Si(100)-(2×1), with one H on each dimer atom, C atom (in C5H13O2Si; bonded to 2 H and 2 C) of the adsorbed product of the step Si-H* + Si(nPr)(OMe)3 → Si-Si(nPr)(OMe)2* + MeOH, coverage 0.85 per nm²
functional: r2SCAN+rVV10
remark: the product may have lower forms
d_min(C–H): 1.09 Å
longest C–H bond length: 1.10 Å
min. C-C bond distance: 1.52 Å
longest C-C bond distance: 1.53 Å
z − z(top heavy atom of the adsorbate-free surface): 3.2 Å

isolated neutral S–W atom pair, lowest electronic state found, relative to the separate atoms
functional: scalar-relativistic Hartree-Fock
remark: not checked against measurements; lacks spin-orbit coupling, which matters here
E_int at R = 0.9 Å: 206.5 eV
E_int at R = 1 Å: 131.2 eV
E_int at R = 1.1 Å: 85.11 eV
E_int at R = 1.2 Å: 55.40 eV
E_int at R = 1.3 Å: 35.37 eV
E_int at R = 1.4 Å: 21.98 eV

InGaZnO4 in the amorphous phase, H atom (neighbours In at 1.81 Å (which has 4 O), In at 1.98 Å (3 O); nearest O at 2.94 and 3.11 Å) at an O vacancy holding one H (charge 0; as H on metal; the missing O was bonded to 2 In and 1 Zn; nearest metals In at 1.9 Å, In at 2.2 Å, Zn at 2.4 Å, Ga at 3.4 Å and Ga at 3.6 Å)
functional: HSE06 on r2SCAN geometries
remark: a learned potential made the glass; it may ionize in a larger cell; this form is never the stable one in HSE06
integrated s spin density within the atom's PAW sphere: 0.008 electrons

amorphous mixed oxide of indium, gallium and zinc in the atomic proportions 2:2:1, O atom (bonded to 1 In, 1 Ga and 2 Zn; 3.24 Å from the defect) at interstitial H (charge +1; as a hydroxyl; nearest metals Zn at 2.3 Å, Zn at 2.5 Å, In at 2.7 Å, Ga at 2.9 Å and Ga at 3.0 Å)
functional: DFT-r2SCAN
remark: such values missed their lab check; a learned potential made the glass; includes a lasting rearrangement of the glass
¹⁷O C_Q: 1.99 MHz
asymmetry parameter η of the electric field gradient tensor: 0.46

an isolated pair of neutral Tc and La atoms, lowest electronic state found, head-on collision, by centre-of-mass energy
functional: scalar-relativistic CCSD(T)
remark: not checked against measurements
minimum internuclear distance at a collision energy of 1 eV: 1.759 Å
minimum internuclear distance at a collision energy of 3 eV: 1.706 Å
minimum internuclear distance at a collision energy of 10 eV: 1.593 Å
minimum internuclear distance at a collision energy of 30 eV: 1.426 Å
minimum internuclear distance at a collision energy of 100 eV: 1.196 Å
minimum internuclear distance at a collision energy of 300 eV: 0.968 Å

W_3 cluster supported on a MoS2 monolayer, unreacted with the surface
functional: rev-vdW-DF2
remark: the same calculation in r2SCAN+rVV10 missed its lab check; rests on an intact structure that is metastable against reacting with the surface
energy of the heaped or upright form less the flat-lying form: -0.37 eV

Cu2O(100) slab with 5.6 bridge-bonded OH per nm² (native Cu oxide model), reaction HfCl4 → HfCl3* + Cl* at a full inhibitor layer of butanethiol (bound by BuSH + OH* → C4H9S* + H2O; 5.6 per nm²), 1.43 nm² cell, gas at 10 Pa
functional: transition-state theory on HSE06-D3(BJ)//r2SCAN+rVV10
remark: not checked against measurements; from a constrained structure, not a true saddle; with estimated vibrations
log10[k(250 °C)/s⁻¹] for the adsorbed precursor state reacting: -22.0

zinc-blende GaAs (space group F-43m, No. 216), Ge substituting for Ga, charge +1, no free-carrier scattering, 1e20 defects/cm³
functional: r2SCAN + T-matrix and Boltzmann transport
remark: this method missed its lab check on dopants that give free carriers
LTC at room temperature with the defect modelled solely by its mass difference ΔM: 42.5 W m-1 K-1

α-quartz SiO2, Na in an interstitial position, net spin 1 μB at charge 0 and 0 μB at charge -1, in a metastable form at charge 0
functional: DFT-r2SCAN
remark: one charge is never the lowest (negative U); one vibration describes it poorly; such barriers missed their lab check, and real ones can be far lower
ΔEb for electron capture, q = 0 (classical, from potential energy curves along the configuration coordinate): 0.02 eV
Marcus electron-capture barrier, q = 0: 0.01 eV

amorphous mixed oxide of indium, gallium and zinc in the atomic proportions 5:1:6, In atom (neighbours O at 2.05, 2.11, 2.13 and 2.19 Å; nearest metal Zn at 2.73 Å; 2.05 Å from the defect) at an O vacancy (charge +1; the missing O was bonded to 2 In and 2 Zn; nearest metals Zn at 2.0 Å, In at 2.0 Å, In at 2.1 Å, Zn at 2.2 Å and Zn at 3.1 Å)
functional: LAK on r2SCAN geometries
remark: not checked against measurements; a learned potential made the glass; it may ionize in a larger cell; the isotropic part lacks core polarization; this form is never the stable one in HSE06
isotropic hyperfine interaction with the indium-115 nucleus: 1300 MHz
smallest-magnitude principal value of the ¹¹⁵In hyperfine tensor: 1242 MHz
¹¹⁵In A-tensor principal value (middle by absolute value): 1249 MHz
principal hyperfine parameter Aii of ¹¹⁵In (largest in magnitude): 1409 MHz

PtCl(CO) dissociation into PtCl and CO on the Si-terminated (011) surface of PtSi (lattice axes b < a < c)
functional: rev-vdW-DF2
remark: this method puts whole depositions too far uphill
energy change of the surface reaction, each species adsorbed on its own: 1.05 eV

gas-phase dissociative ionization e⁻ + SiI(OMe)2 → SiI(OMe) + OCH3⁺ (rearranged) + 2 e⁻
functional: CCSD(T)//ωB97X-D3(BJ)
remark: not checked against measurements
thermodynamic energy threshold E_thr at 0 K: 10.10 eV